DFT results

Calculations on cobalt triantimonide skutterudite with r²SCAN yield a density of 7.59 g/cm³, a formation energy ΔEcp relative to the most competing phases of -74 meV per atom and a cohesive energy per atom of 3.23 eV per atom. In the lab, it shows a density of 7.63 g/cm³ (skutterudite, single crystal, X-ray density from cell constant, single-crystal X-ray diffraction).

Calculations on CsHgInSe3 (space group C2/c) with r²SCAN yield a density of 5.57 g/cm³, a formation energy ΔEcp relative to the most competing phases of -1 meV per atom and a cohesive energy per atom of 2.72 eV per atom.

Calculations on the (10-14) surface of erbium borate (ErBO3) (space group R-3c) with r²SCAN yield a γ_surf of 0.98 J m⁻².

Calculations on Ti9SiO20 (space group I-4) with r²SCANh yield a magnetization M of 0.00 μB per atom.

Calculations on Al2SnO4 (space group Ama2) (temperature: 300) with Boltzmann equation in PET-MAD, on a structure that the potential relaxed and DFT didn't yield a directionally averaged lattice contribution to the thermal conductivity at 300 K (MLFF + BTE) of 4.99 W/(m·K), a BTE-calculated κ_latt in the direction of easiest heat flow at 300 K (ML interatomic potential) of 5.37 W/(m·K), a lowest directional lattice thermal conductivity at 300 K from the Boltzmann transport equation with a machine-learning interatomic potential of 4.40 W/(m·K), a ratio of maximum to minimum directional lattice thermal conductivity at 300 K from the Boltzmann transport equation with a machine learning interatomic potential of 1.22, an isotopically pure mean κL at 300 K (MLIP, BTE) of 5.03 W/(m·K) and a MLIP-predicted mean relative line width of the phonon modes at 300 K from the Peierls-Boltzmann equation of 1.59 %.

With PBEsol, we obtain for MgNbCoB6 (space group Pmma) a bulk modulus K of 235 GPa.

Calculations on DyCu4Ag (space group F-43m) with r²SCAN yield a bulk resistivity at room temperature of 30.4 μΩ·cm.

With r²SCAN, we obtain for GaAlN2 (space group R3m) (temperature: 300) a lattice thermal conductivity along the c axis at 300 K (BTE, r2SCAN) of 115.45 W/(m·K).